First-principles data

[PW6B95-D3(BJ)//ωB97X-D3(BJ)] the gas-phase protolysis W(CH3)5F + HF → W(CH3)4F2 + CH4 (remark: the same calculation in ωB97M-V missed its lab check on activation energies): activation enthalpy at 298 K relative to the separated reactants on the singlet surface = 13.1 kJ mol⁻¹
[PBEsol] amorphous SiO2 with a surface OH density of 4.1 nm⁻², band of the bend of OH bonded to Si (mixed with the motion of the slab's own bonds; the lower in wavenumber of 2 such; one mode per cell) at the reacting site before the step O-H* + Si(nPr)Cl3 → O-Si(nPr)Cl2* + HCl, computational cell 1.5 nm² in area (remark: not checked against measurements; one small patch, and a learned potential made the glass; less sure, as it couples to atoms that were held): infrared intensity per cell for polarization perpendicular to the surface = 21 km/mol
[LAK on r2SCAN geometries] amorphous mixed oxide of indium, gallium and zinc in the atomic proportions 4:1:1, Ga atom (bonded to 4 O; 3.93 Å from the defect) at an O vacancy (charge 0; the missing O was bonded to 2 In, 1 Ga and 1 Zn; nearest metals Zn at 1.7 Å, Ga at 2.0 Å, In at 2.4 Å, In at 2.6 Å and Ga at 3.2 Å) (remark: such values missed their lab check; a learned potential made the glass): nuclear quadrupole coupling constant C_Q of ⁷¹Ga = 27.9 MHz
[PBEsol] Pd adatom on Ir(100) (remark: the same calculation in r2SCAN+rVV10 missed its lab check on metal adatoms): ΔE_ads from the free atom (negative = exothermic) = -4.726 eV